Cd2La3Zn (#123) by PBEsol => average DOS within approximately ±0.2 eV of the Fermi level 1.030 states/eV per atom, Hill shear modulus 22.01 GPa, VRH-averaged elastic modulus E 57.70 GPa, second-order elastic constant C11 64.40 GPa, second-order elastic constant C12 44.91 GPa, second-order elastic constant C13 43.67 GPa
Fe2Si (#164) by TM => average DOS within approximately ±0.2 eV of the Fermi level 0.445 states/eV per atom, spin polarisation in the vicinity of the Fermi level 84.05 %, maximum local spin moment 2.578 μ_B
ZrVAg (P4/nmm) by HISS+SOC => average DOS within approximately ±0.2 eV of the Fermi level 0.666 states/eV per atom
NbS2 (#166), at 1.5 GPa by r2SCAN+D3(BJ) => average DOS within approximately ±0.2 eV of the Fermi level 0.596 states/eV per atom, average vF 4.506 10⁵ m/s
Al6CuPt (#123) by OFR2 => average DOS within approximately ±0.2 eV of the Fermi level 0.390 states/eV per atom
CoPt8 (#139) by WC => average DOS within approximately ±0.2 eV of the Fermi level 1.397 states/eV per atom, spin polarisation in the vicinity of the Fermi level -32.90 %, maximum local spin moment 2.130 μ_B
AlZn3 (#166), -1.5% biaxial strain in the (0001) plane by r2SCAN-L => average DOS within approximately ±0.2 eV of the Fermi level 0.301 states/eV per atom
C2Ta2WZr (#156), on the lattice of Ta2NbWC2 by PBEsol => average DOS within approximately ±0.2 eV of the Fermi level 0.328 states/eV per atom, Drude ħω_p (rms average over x, y and z) 2.466 eV, in-plane Drude plasma frequency 2.636 eV, Drude plasma frequency for light polarized along c 2.085 eV, direction-averaged resistivity scaling figure of merit (ρ0λ) 26.23 10⁻¹⁶ Ω m², resistivity–mean free path product in the basal plane 23.08 10⁻¹⁶ Ω m²
BiGaIn3P3 (#25) by LDA => average DOS within approximately ±0.2 eV of the Fermi level 0.058 states/eV per atom
As2SnZn (#160) by PBEsol+D3(BJ) => average DOS within approximately ±0.2 eV of the Fermi level 0.062 states/eV per atom
Ir2VZn (#123), -2% biaxial strain in the (001) plane by r2SCAN => average DOS within approximately ±0.2 eV of the Fermi level 0.735 states/eV per atom, average vF 5.127 10⁵ m/s, energy difference ΔE with respect to the unstrained lattice 9.567 meV atom⁻¹, avg. in-plane stress (+ = tension) -5.394 GPa
GaSiTi (#63) by SCAN+rVV10 => average DOS within approximately ±0.2 eV of the Fermi level 0.482 states/eV per atom